* Sn3InGe11C3 (P1), middle pair: r2SCAN shortest In–In distance 3.374 Å
* Ag9Cu9Al16In2 (Cm), middle pair: r2SCAN shortest In–In distance 4.237 Å
* Mn4InCo7Si4 (Immm), close pair: r2SCAN shortest In–In distance 3.003 Å
* Hf9In2Ga25 (I4/mmm), far pair: r2SCAN shortest In–In distance 4.561 Å